{"formula": "BaAg2TiF8", "sg": "#10", "case": "+1.5% biaxial strain in the (100) plane", "xc": "r2SCAN", "εzz (z normal to the (100) plane) [%]": -1.147}